Calculated properties

GGA-PBEsol predicts that the point defect Zn_{Ge} in Fe13 Ge3 (No. 221) (substituted fraction x = 1/6) has a substitutional energy of 0.89 eV.

sX-LDA gives the point defect I_{Te} (3-fold site) in La1 Mn1 O1 Te2 (No. 12) (substituted fraction x = 1/12) (remark: not the ground state) a net spin magnetisation per cell of 28.47 μB and a largest on-site spin moment of 4.664 μB.